Simulation summary

## amorphous Ga-Zn-O with Ga:Zn = 1:5, O atom (bonded to 1 Ga and 2 Zn; 3.54 Å from the defect) at an O vacancy (charge 0; the missing O was bonded to 1 Ga and 2 Zn; nearest metals Zn at 1.6 Å, Zn at 1.6 Å, Ga at 1.6 Å, Zn at 3.2 Å and Zn at 3.4 Å)
HSE06 on r2SCAN geometries results
remark: such values missed their lab check; a learned potential made the glass
quadrupole coupling C_Q of ¹⁷O: 4.37 MHz

## amorphous In-Ga-Zn oxide (In:Ga:Zn = 3:2:1), O atom (bonded to 2 In and 1 Ga; 2.99 Å from the defect) at interstitial H (charge -1; as a hydroxyl; nearest metals Ga at 2.3 Å, In at 2.5 Å, Ga at 2.5 Å, In at 2.6 Å and In at 2.9 Å)
HSE06 on r2SCAN geometries results
remark: such values missed their lab check; a learned potential made the glass; metals trap two of the electrons, and in HSE06 such forms are almost never as stable as charge +1; includes a lasting rearrangement of the glass
quadrupole coupling C_Q of ¹⁷O: 2.77 MHz

## amorphous InGaZnO4 of low density (4.75 g/cm³), O atom (bonded to 2 Ga and 1 Zn; 2.76 Å from the defect) at an O vacancy holding one H (charge -1; as H on metal; the missing O was bonded to 2 In, 1 Ga and 1 Zn; nearest metals In at 1.7 Å, Ga at 2.0 Å, In at 2.4 Å, Zn at 2.7 Å and Zn at 3.4 Å)
HSE06 on r2SCAN geometries results
remark: such values missed their lab check; a learned potential made the glass; it may ionize in a larger cell; metals trap two of the electrons, and in HSE06 such forms are almost never as stable as charge +1
quadrupole coupling C_Q of ¹⁷O: 5.28 MHz

## amorphous In-Ga-Zn oxide (In:Ga:Zn = 1:3:2), O atom (bonded to 2 Ga and 1 Zn; 3.05 Å from the defect) at an O vacancy (charge 0; the missing O was bonded to 1 In and 2 Zn; nearest metals Zn at 1.8 Å, In at 1.8 Å, Zn at 1.8 Å, In at 3.4 Å and In at 3.4 Å)
HSE06 on r2SCAN geometries results
remark: such values missed their lab check; a learned potential made the glass
quadrupole coupling C_Q of ¹⁷O: 5.85 MHz

## amorphous In-Ga-O with In:Ga = 1:2, O atom (bonded to 4 Ga at 1.87 to 2.22 Å), defect-free, melt-quenched sample 7
r2SCAN with semicore states results
remark: such values missed their lab check; a learned potential made the glass
quadrupole coupling C_Q of ¹⁷O: 2.60 MHz

## amorphous In-Ga-O with In:Ga = 1:5, O atom (bonded to 3 Ga; 2.82 Å from the defect) at an O vacancy (charge +2; the missing O was bonded to 1 In and 2 Ga; nearest metals Ga at 2.2 Å, In at 2.3 Å, Ga at 2.7 Å, Ga at 2.9 Å and Ga at 3.3 Å)
DFT (r2SCAN) results
remark: such values missed their lab check; a learned potential made the glass
quadrupole coupling C_Q of ¹⁷O: 5.92 MHz
field-gradient asymmetry η: 0.13

## amorphous In-Zn oxide (In:Zn = 1:3), O atom (bonded to 1 In and 3 Zn; 3.12 Å from the defect) at interstitial H (charge +1; as a hydroxyl; nearest metals Zn at 2.2 Å, Zn at 2.5 Å, In at 2.7 Å, In at 2.8 Å and Zn at 2.8 Å)
HSE06 on r2SCAN geometries results
remark: such values missed their lab check; a learned potential made the glass
quadrupole coupling C_Q of ¹⁷O: 3.94 MHz

## In-Ga-Zn oxide (amorphous, 2:1:1 metal atomic ratio), O atom (bonded to 1 In, 1 Ga and 2 Zn; 2.84 Å from the defect) at an O vacancy holding one H (charge +1; as H on metal; the missing O was bonded to 3 In and 1 Zn; nearest metals In at 2.0 Å, Zn at 2.0 Å, In at 2.3 Å, In at 2.4 Å and Ga at 3.2 Å)
DFT (r2SCAN) results
remark: such values missed their lab check; a learned potential made the glass
quadrupole coupling C_Q of ¹⁷O: 4.10 MHz
field-gradient asymmetry η: 0.46

## In-Ga-Zn oxide (amorphous, 2:1:2 metal atomic ratio), O atom (bonded to 2 In and 1 Ga at 1.81 to 2.18 Å), defect-free, melt-quenched sample 5
r2SCAN with semicore states results
remark: such values missed their lab check; a learned potential made the glass
quadrupole coupling C_Q of ¹⁷O: 4.68 MHz

## In-Ga-Zn oxide (amorphous, 2:1:3 metal atomic ratio), O atom (bonded to 2 Ga and 1 Zn at 1.83 to 1.89 Å), defect-free, melt-quenched sample 6
r2SCAN with semicore states results
remark: such values missed their lab check; a learned potential made the glass
quadrupole coupling C_Q of ¹⁷O: 5.16 MHz

## amorphous In-Ga-Zn oxide (In:Ga:Zn = 3:1:1), O atom (bonded to 3 In; 3.97 Å from the defect) at interstitial H (charge -1; as H on metal; nearest metals Zn at 1.6 Å, In at 2.3 Å, In at 2.6 Å, Zn at 3.7 Å and Ga at 3.7 Å)
LAK on r2SCAN geometries results
remark: such values missed their lab check; a learned potential made the glass; usually not the lowest form at this charge; includes a lasting rearrangement of the glass
quadrupole coupling C_Q of ¹⁷O: 3.12 MHz

## amorphous Ga-Zn-O with Ga:Zn = 5:1, O atom (neighbours Ga at 1.88 Å (which has 5 O), Ga at 1.93 Å (4 O), Ga at 1.94 Å (4 O); 2.35 Å from the defect) at interstitial H (charge -1; as H on metal; nearest metals Ga at 1.7 Å, Ga at 1.9 Å, Ga at 2.7 Å, Ga at 3.3 Å and Ga at 3.4 Å)
DFT (r2SCAN) results
remark: such values missed their lab check; a learned potential made the glass; usually not the lowest form at this charge
quadrupole coupling C_Q of ¹⁷O: 4.68 MHz
field-gradient asymmetry η: 0.28

## amorphous In-Zn-O with In:Zn = 1:1, O atom (bonded to 2 In and 2 Zn; 3.12 Å from the defect) at interstitial H (charge -1; as a hydroxyl; nearest metals In at 2.2 Å, Zn at 2.3 Å, Zn at 2.3 Å, Zn at 2.5 Å and Zn at 2.8 Å)
HSE06 on r2SCAN geometries results
remark: such values missed their lab check; a learned potential made the glass; it may ionize in a larger cell; metals trap two of the electrons, and in HSE06 such forms are almost never as stable as charge +1
quadrupole coupling C_Q of ¹⁷O: 3.89 MHz

## amorphous In-Ga oxide (In:Ga = 2:1), O atom (bonded to 2 In and 1 Ga; 3.23 Å from the defect) at interstitial H (charge +1; as a hydroxyl; nearest metals In at 2.3 Å, In at 2.5 Å, In at 2.8 Å, In at 2.8 Å and In at 2.8 Å)
LAK on r2SCAN geometries results
remark: such values missed their lab check; a learned potential made the glass
quadrupole coupling C_Q of ¹⁷O: 3.40 MHz

## Ga₂O₃ (amorphous), O atom (bonded to 3 Ga at 1.87 to 1.97 Å), defect-free, melt-quenched sample 8
LAK on r2SCAN geometries results
remark: such values missed their lab check; a learned potential made the glass
quadrupole coupling C_Q of ¹⁷O: 5.38 MHz

## In-Ga-Zn oxide (amorphous, 2:3:1 metal atomic ratio), O atom (neighbours Ga at 1.96 Å (which has 5 O), Zn at 2.06 Å (5 O), In at 2.11 Å (5 O), In at 2.32 Å (5 O); 2.42 Å from the defect) at an O vacancy (charge +2; the missing O was bonded to 2 In, 1 Ga and 1 Zn; nearest metals In at 2.1 Å, Ga at 2.2 Å, In at 2.3 Å, Zn at 2.6 Å and In at 3.2 Å)
LAK on r2SCAN geometries results
remark: such values missed their lab check; a learned potential made the glass; the sign means little, as η is near 1
quadrupole coupling C_Q of ¹⁷O: 2.16 MHz
field-gradient asymmetry η: 0.74

## amorphous In-Zn-O with In:Zn = 2:1, O atom (neighbours In at 2.13 Å (which has 6 O), In at 2.17 Å (6 O), In at 2.17 Å (5 O); 2.62 Å from the defect) at an O vacancy holding two H (charge 0; as two H on metals; the missing O was bonded to 2 In and 2 Zn; nearest metals Zn at 2.1 Å, In at 2.3 Å, In at 2.5 Å, In at 3.0 Å and Zn at 3.3 Å)
HSE06 on r2SCAN geometries results
remark: such values missed their lab check; a learned potential made the glass; includes a lasting rearrangement of the glass
quadrupole coupling C_Q of ¹⁷O: 2.78 MHz
field-gradient asymmetry η: 0.57

## In-Ga-Zn oxide (amorphous, 3:1:2 metal atomic ratio), O atom (neighbours Ga at 1.83 Å (which has 4 O), Ga at 1.96 Å (4 O), In at 2.16 Å (4 O); 2.37 Å from the defect) at interstitial H (charge -1; as H on metal; nearest metals Ga at 1.7 Å, In at 1.9 Å, In at 2.3 Å, Zn at 3.2 Å and Ga at 3.5 Å)
LAK on r2SCAN geometries results
remark: such values missed their lab check; a learned potential made the glass; usually not the lowest form at this charge
quadrupole coupling C_Q of ¹⁷O: 4.28 MHz
field-gradient asymmetry η: 0.34

## In-Ga-Zn oxide (amorphous, 1:2:1 metal atomic ratio), O atom (bonded to 2 Ga and 2 Zn; 3.30 Å from the defect) at an O vacancy (charge 0; the missing O was bonded to 2 Ga and 1 Zn; nearest metals Zn at 1.6 Å, Ga at 1.7 Å, Ga at 2.3 Å, Ga at 2.8 Å and Zn at 3.7 Å)
HSE06 on r2SCAN geometries results
remark: such values missed their lab check; a learned potential made the glass
quadrupole coupling C_Q of ¹⁷O: 3.59 MHz

## amorphous Ga-Zn-O with Ga:Zn = 2:1, O atom (bonded to 2 Ga and 1 Zn; 1.71 Å from the defect) at interstitial H (charge -1; as a hydroxyl; nearest metals Ga at 2.5 Å, Zn at 2.5 Å, Zn at 2.5 Å, Zn at 2.6 Å and Ga at 2.7 Å)
LAK on r2SCAN geometries results
remark: such values missed their lab check; a learned potential made the glass; metals trap two of the electrons; includes a lasting rearrangement of the glass
quadrupole coupling C_Q of ¹⁷O: 4.27 MHz

## In-Ga-Zn oxide (amorphous, 1:3:6 metal atomic ratio), O atom (bonded to 1 In, 1 Ga and 2 Zn; 2.64 Å from the defect) at an O vacancy holding two H (charge 0; as two H on metals; the missing O was bonded to 3 In and 1 Zn; nearest metals Zn at 2.3 Å, In at 2.3 Å, In at 2.4 Å, In at 2.5 Å and In at 3.0 Å)
LAK on r2SCAN geometries results
remark: such values missed their lab check; a learned potential made the glass
quadrupole coupling C_Q of ¹⁷O: -1.30 MHz

## amorphous Ga-Zn-O with Ga:Zn = 1:1, O atom (bonded to 2 Ga and 1 Zn; 3.38 Å from the defect) at an O vacancy (charge +2; the missing O was bonded to 1 Ga and 2 Zn; nearest metals Zn at 2.5 Å, Zn at 2.5 Å, Ga at 2.8 Å, Ga at 3.1 Å and Ga at 3.4 Å)
LAK on r2SCAN geometries results
remark: such values missed their lab check; a learned potential made the glass; includes a lasting rearrangement of the glass
quadrupole coupling C_Q of ¹⁷O: 4.25 MHz

## amorphous In-Ga-O with In:Ga = 1:1, O atom (bonded to 3 In; 3.39 Å from the defect) at interstitial H (charge -1; as a hydroxyl; nearest metals Ga at 2.3 Å, Ga at 2.6 Å, In at 2.6 Å, Ga at 2.7 Å and In at 2.7 Å)
LAK on r2SCAN geometries results
remark: such values missed their lab check; a learned potential made the glass; metals trap two of the electrons, and in HSE06 such forms are almost never as stable as charge +1; includes a lasting rearrangement of the glass
quadrupole coupling C_Q of ¹⁷O: 4.43 MHz

## amorphous In-Zn-O with In:Zn = 1:2, O atom (bonded to 2 In and 2 Zn; 3.74 Å from the defect) at an O vacancy holding two H (charge +2; as one H on metal and a hydroxyl; the missing O was bonded to 2 In and 1 Zn; nearest metals Zn at 1.9 Å, In at 2.0 Å, In at 2.0 Å, In at 3.2 Å and Zn at 3.9 Å)
HSE06 on r2SCAN geometries results
remark: such values missed their lab check; a learned potential made the glass
quadrupole coupling C_Q of ¹⁷O: -2.44 MHz

## In₂O₃ (amorphous), O atom (bonded to 3 In; 3.47 Å from the defect) at interstitial H (charge -1; as H on metal; nearest metals In at 1.7 Å, In at 2.2 Å, In at 2.6 Å, In at 2.8 Å and In at 2.9 Å)
LAK on r2SCAN geometries results
remark: such values missed their lab check; a learned potential made the glass; usually not the lowest form at this charge
quadrupole coupling C_Q of ¹⁷O: 4.42 MHz

## In-Ga-Zn oxide (amorphous, 1:4:1 metal atomic ratio), O atom (bonded to 1 In and 2 Ga; 2.84 Å from the defect) at an O vacancy holding one H (charge +1; as H on metal; the missing O was bonded to 1 In and 3 Ga; nearest metals Ga at 1.9 Å, Ga at 2.1 Å, Ga at 2.5 Å, In at 2.5 Å and Ga at 3.2 Å)
LAK on r2SCAN geometries results
remark: such values missed their lab check; a learned potential made the glass
quadrupole coupling C_Q of ¹⁷O: 5.15 MHz

## In-Ga-Zn oxide (amorphous, 4:1:1 metal atomic ratio), O atom (bonded to 4 In at 2.15 to 2.28 Å), defect-free, melt-quenched sample 5
r2SCAN with semicore states results
remark: such values missed their lab check; a learned potential made the glass
quadrupole coupling C_Q of ¹⁷O: 2.00 MHz

## In-Ga-Zn oxide (amorphous, 1:1:2 metal atomic ratio), O atom (bonded to 1 In, 1 Ga and 1 Zn; 2.97 Å from the defect) at an O vacancy holding two H (charge +2; as one H on metal and a hydroxyl; the missing O was bonded to 1 In, 1 Ga and 2 Zn; nearest metals Zn at 2.0 Å, Zn at 2.0 Å, In at 2.2 Å, Ga at 2.4 Å and Zn at 3.4 Å)
LAK on r2SCAN geometries results
remark: such values missed their lab check; a learned potential made the glass
quadrupole coupling C_Q of ¹⁷O: 4.96 MHz